Computed values

Calculations on a niobium-on-silicon substitution (Nb_Si) in stannite-type Cu2ZnSiTe4 (substituted fraction x = 1/4) with r2SCAN+D3(BJ)-ATM yield a substitutional energy of 0.3 eV.